First-principles data

Crystal, System, Functional, Remark, Result
a-InZnO (In:Zn = 1:2), O atom (of those within 4 Å) whose 1s level changes most at an O vacancy (charge 0), LAK with a full core hole on r2SCAN geometries, such values missed their lab check; a learned potential made the glass; some sites may ionize in a larger cell; some sites aren't minima in HSE06; some sites include a lasting rearrangement of the glass, "mean O K-edge absorption centroid energy of the 3 O atoms bonded to 1 In and 2 Zn (window 528–548 eV, broadening 1 eV, energy scale calibrated to the measured peak of ZnO) 538.47 eV; mean O K-edge absorption centroid energy of the 9 O atoms bonded to 1 In and 3 Zn (window 528–548 eV, broadening 1 eV, energy scale calibrated to the measured peak of ZnO) 538.47 eV; O K-edge onset shift relative to the same atom without the defect, averaged over 26 sites -0.28 eV; chemical shift of the O K absorption edge onset relative to the same atom with no defect (bottom of the range over 26 sites) -0.76 eV; O K-edge absorption onset shift relative to the same atom without the defect, maximum over 26 sites 0.41 eV; 1σ(ΔE_onset) for O K-edge absorption over 26 sites 0.26 eV"
a-InGaO (In:Ga = 1:5), "O atom (bonded to 2 Ga; 1.78 Å from the defect) at interstitial H (charge +1; as a hydroxyl; nearest metals Ga at 2.5 Å, Ga at 2.6 Å, In at 2.8 Å, Ga at 2.8 Å and In at 2.9 Å)", r²SCAN, such values missed their lab check; a learned potential made the glass, ¹⁷O quadrupolar coupling constant C_Q -4.59 MHz; electric-field-gradient (EFG) asymmetry η 0.24